| Formula | Symmetry | Case | Functional | Remark | Result | lab value |
|---|---|---|---|---|---|---|
| InSbTe4 | C2/m | (010) surface, 6.5 Å slab | HSE06 | doubtful: this k-mesh is coarse for a metal | ionization energy 5.17 eV | - |
| YTi3Pd12 | P4/mmm | - | r2SCAN | - | average DOS within approximately ±0.4 eV of the Fermi level 0.212 states/eV per atom | - |
| TiTa2Mo6 | P-31m | - | SevenNet-0 (machine-learned potential) | - | volume per atom 16.5 Å3/atom | - |
| BaZn2Bi2 | I4/mmm | P on the Bi site (P_Bi), dopant: P, 25% | r²SCAN+D4 | doubtful | average DOS within approximately ±0.4 eV of the Fermi level 0.258 states/eV per atom | - |
| CsLiHgSe2 | C2/m | neutral interstitial Cs (Cs_i), 30-atom supercell, referenced to the pure elements | HSE06 | doubtful: it includes the strain energy of another functional's geometry | E_form 1.97 eV | - |
| Ba4Sr3CaBi4 | I-42m | - | HSE06 | doubtful: the cell and its end members may not have kept one structure | ΔE_mix vs. P4/nmm BaCaBi and P4/nmm BaSrBi 3.459 meV per atom | - |
| Sc2Mn2Ga2C | C2/m | - | GAM | - | average DOS within approximately ±0.2 eV of the Fermi level 0.699 states/eV per atom | - |
| RbBi2Br7 | P-1 | (010) surface, 9.1 Å film | HISS | - | ionization energy 7.84 eV | - |
| FrTlCl3 | - | (110)-oriented film, approx. thickness 8 Å, F instead of the outermost Cl | HSEsol | - | ionization energy 6.66 eV | - |
| Pb3SnSe2Te2 | P4mm | Li substituting for Sn, 1 in 4 | r²SCAN+SOC | doubtful: it includes the strain energy of another functional's geometry | ΔE_sub -1.07 eV | - |
| MnP4 | Cc | As substituting for P (site 8 of 8), 1 in 32 | r2SCAN | - | calculated max. energy gap near E_F 0.734 eV; calculated energy separation between the highest filled and lowest empty states 0.734 eV | undoped MnP4 (monoclinic 8-layer (8L), C2/c): band gap = 0.28 eV (single crystal, thermal gap, twice the resistivity activation energy, resistivity vs temperature) |
| Cu2HgGeSe2Te2 | C2 | Cd substituting for Hg, 1 in 4 | r²SCAN+SOC | doubtful: it includes the strain energy of another functional's geometry | ΔE_sub -0.72 eV | - |